We ran r2SCAN+rVV10 on GaCsAs₄ (space group No. 62) (remark: with most of the surface rearranged) and found that its weighted surface energy γ̄ (Wulff shape) is 0.62 J/m², its percentage of total facet area from the dominant form in the equilibrium morphology is 23 %, its ECS flatness is 1.15, its degree of elongation of the equilibrium particle shape is 1, its Wulff shape sphericity Ψ is 0.95 and its nanoparticle formation energy (size 5 nm) is -0.284 eV/atom.
When CaCo2Si2 (space group I4/mmm) is calculated with r2SCAN, the density is 4.83 g cm⁻³, the energy relative to competing phases is -49 meV/atom, the cohesive energy (E_coh) is 4.71 eV/atom and the DOS at the Fermi level is 0.32 per eV per atom.
When Zr₆Sc₃C₈ (space group No. 156) is calculated with r2SCAN, the density is 5.46 g cm⁻³, the energy relative to competing phases is 21 meV/atom, the cohesive energy (E_coh) is 7.17 eV/atom and the DOS at the Fermi level is 0.22 per eV per atom.
When the GaKTe₂ (110) surface (space group No. 140) is calculated with r2SCAN (remark: may be polar), the surface energy γ is 0.69 J/m².